First-principles data

compound  space group  system  theory  remark  result
Br2 Cl4 Cs2 Hf1  C2/m  (100) facet, 19.1 Å film  WC  -  electron affinity (EA) 2.40 eV
C1 Sc2  P3̄m1  Sc-site Ag, 5.56% Ag  BEEF-vdW  -  DOS near EF (about ±0.4 eV) 0.747 states/eV per atom
Cd3 Mg1 S3 Se1  Cm  (010) facet, 8.3 Å film  DFT-PBEsol  -  ionization energy 6.09 eV
Cu1 Pt1 Sr1 Zn1  R3m  Zn-site Ag, 1 in 8  SevenNet-l3i5 (machine-learned potential)  -  substitutional energy 0.76 eV
Mo2 Ru1 Ti2  I4/mmm  (110) facet, 6.5 Å film  hybrid DFT (HSE06)  doubtful: it includes the strain energy of another functional's geometry  specific surface energy 2.90 J/m2
Ca1 Mg1 O8 S1 Te1  P3m1  -  hybrid DFT (HSE06)  -  theoretical band gap 4.68 eV
S2 Sb1  -  2D slab  DFT (LDA)  -  electron affinity (EA) 3.69 eV
Al6 Au3 Sr2  P6̄2m  -  PET-OMAD-S (machine-learned potential)  -  compression modulus 70 GPa
Al8 Ga2 V1  P1̄  Ga-site Zn, 1 in 6  DFT (r2SCAN)  -  lattice parameter a 3.814 Å; b lattice parameter 6.500 Å; c lattice constant 7.337 Å; mean dopant-site bond length (CN = 12) 2.825 Å; change in average atomic volume -0.400 %
Al3 As5 Ga3 N1  Pm  neutral Ga-on-Al antisite defect (next to 1 N), 24-atom cell, from the pure elements  r²SCAN+D3(BJ)  -  ΔEf 0.68 eV
Al8 Co1 Hf2  P4/mmm  Hf-site Zr, 1 in 8  hybrid DFT (HSE06)  -  DOS near EF (about ±0.4 eV) 0.303 states/eV per atom
Pt1 Ru6  R3̄m  -  r²SCAN+SOC  -  ΔHf 0.09 eV atom⁻¹
Co1 Ni1 Ti1 Zn1  F4̄3m  (110) facet, 4.1 Å film  OFR2  -  vacuum work function 4.22 eV
Al2 Mo3 W3  Pmm2  Al-site In (site 1 of 2), 1 in 8  DFT (r2SCAN)  -  lattice parameter a 4.945 Å; b lattice parameter 5.009 Å; c lattice constant 4.979 Å; mean dopant-site bond length (CN = 12) 2.831 Å; change in average atomic volume 1.108 %
Ca1 Ga2 Mg5  Immm  (100) facet, 10.1 Å film  DFT (r2SCAN)  -  vacuum work function 3.42 eV
O6 Ta1 Ti2  P4₂/mnm  O-site F (site 1 of 2), 1 in 24  HISS  -  total spin magnetic moment of the cell 5 μB; maximum site-projected spin moment 0.752 μB
Al2 Co1 Ru2  I4/mmm  -  PET-OMat-S (machine-learned potential)  -  volume per atom 13.5 A^3/atom
Ca6 Sn1 Zn5  Immm  neutral Ca monovacancy (next to 6 Ca, 2 Sn and 6 Zn), 24-atom cell  DFT (LDA)  -  DOS near EF (about ±0.4 eV) 0.620 states/eV per atom
Fe2Al  I41/amd  (110) surface, 6.3 Å film  DFT-PBEsol  -  specific surface energy 2.50 J/m2
Al4 Mo1  P1  Al-site Si (site 2 of 7), 1 in 24  optB88-vdW  -  DOS near EF (about ±0.4 eV) 0.301 states/eV per atom
Ga2 N8 Sn3 Zn3  P4̄  -  vdW-DF3-opt1  -  ΔHf -0.21 eV atom⁻¹
Cd3Hg2S2Se3  R3m  Zn substituting for Cd (site 1 of 3), 16.7% Zn  vdW-DF3-opt1  -  theoretical ε(lowest unoccupied) − ε(highest occupied) 0.000 eV
Cr1 H6 Sc2  Fm3̄m  Cr-site Mo, 1 in 4  hybrid DFT (HSE06)  -  substitutional energy -0.27 eV
Nb1 Pt6 Sn1  P4/mmm  neutral Pt-on-Nb antisite defect, 32-atom cell, from the pure elements  r²SCAN+SOC  -  ΔEf 1.91 eV
CoIrSi4  P4/mmm  neutral Si-on-Co antisite, 24-atom cell  DFT (r2SCAN)  -  DOS near EF (about ±0.4 eV) 0.240 states/eV per atom
Mg2HgZn2Se5  I-4m2  (100) surface, 8.3 Å film  HSEsol  -  theoretical band gap 2.21 eV
Ga1 Pt2 Zr2  C2/c  (100) facet, 17.7 Å film  hybrid DFT (HSE06)  -  DOS near EF (about ±0.2 eV) 0.589 states/eV per atom
Fe5 Ni7  C2/m  (100) facet, 10.5 Å film  hybrid DFT (HSE06)  doubtful: the cells may be in different spin or electronic states, so their differences needn't come from the stated change  magnetic moment per atom 1.77 μ_B/atom
Be1 Hg1 Mg1 S3  P3m1  (112̄0) facet, 3.9 Å film  r²SCAN+rVV10  -  ionization energy 6.17 eV
As2 Cd1  I4₁22  As-site Mn, 1 in 16  mBEEF  doubtful: it includes the strain energy of another functional's geometry  substitutional energy 1.88 eV
KGeH3  P21/m  Sb substituting for Ge, 1 in 6  r²SCAN+rVV10  doubtful: it includes the strain energy of another functional's geometry  substitutional energy 1.70 eV
Cr4 Ge1 Se8  F4̄3m  neutral Cr monovacancy, 26-atom cell  hybrid DFT (HSE06)  -  DOS near EF (about ±0.4 eV) 0.121 states/eV per atom; spin polarisation near the Fermi level 63.80 %; total spin magnetic moment of the cell 17.75 μB; maximum site-projected spin moment 3.056 μB